With MACE-MPA-0 (machine-learned potential), we obtain for Sc$_2$TiSnO$_7$ (Cm) a shear modulus (VRH average) of 45.05 GPa, an isotropic Young's modulus in the Voigt–Reuss–Hill (VRH) scheme of 120.5 GPa, a Poisson's ratio (Voigt–Reuss–Hill average) of 0.338, a longitudinal wave speed c$_L$ in a polycrystal of 6.840 km/s, a transverse wave speed c$_T$ in a polycrystalline solid of 3.385 km/s and a Debye temperature Θ$_D$ from the average sound velocity of 467.7 K.
With DFT (r2SCAN), we obtain for Na$_2$BeGeSe$_3$S (P1) (+0.75% biaxial strain in the (001) plane) a first-shell Na bond distance (max.) of 2.991 Å and a strain perpendicular to the (001) plane of -0.263 %.
Calculations on CsLaSTe (R3m) with PET-MAD-S 1.6 (machine-learned potential) yield a lattice thermal conductivity at 300 K, averaged over x, y and z of 1.833 W/(m K), a lattice thermal conductivity perpendicular to the c axis at 300 K of 2.126 W/(m K), a phonon thermal conductivity along the c-axis at 300 K of 1.246 W/(m K) and a directionally averaged lattice thermal conductivity at 300 K without isotope scattering of 1.842 W/(m K).
Calculations on Ag2HgSiSe4 (I-42m) with hybrid DFT (HSE06) yield a calculated VBM–CBM gap of 0.91 eV.
Calculations on La$_3$CoSb (Pm$\bar{3}$m) with MACE-MPA-0 (machine-learned potential) yield a lowest optical phonon frequency at Γ (imaginary shown as negative) of 46.95 1/cm.
With DFT (r2SCAN), we obtain for InBP2 (R3m) (+1.2% uniaxial strain along [1-100]) a total energy per atom referenced to zero strain of 0.853 meV per atom and a uniaxial normal stress (compression negative) of 1.232 GPa.
With SevenNet-l3i5 (machine-learned potential), we obtain for Ta$_5$Mn (P4/mmm) a shear modulus (VRH average) of 35.90 GPa, an isotropic Young's modulus in the Voigt–Reuss–Hill (VRH) scheme of 102.0 GPa, an elastic stiffness c11 of 275.6 GPa, an elastic stiffness c12 of 185.7 GPa, an elastic stiffness c13 of 187.3 GPa and an elastic stiffness c33 of 257.0 GPa.
Measurements on AlPO4 (phase not stated) find an optical gap of 8.1 eV. With hybrid DFT (HSE06), we obtain for CrVO4-type AlPO$_4$ a calculated VBM–CBM gap of 7.32 eV.